At the HSE12s level, Al2GaInLa in Cmcm shows an electronic DOS in a window of about ±0.4 eV centered on the Fermi energy of 0.405 states/eV per atom, a Γ-point frequency of the computational cell's topmost phonon branch of 289.5 1/cm and a LaGa2Al2–LaIn2Al2 mixing energy (I4/mmm endmembers as reference) of 4.907 meV per atom.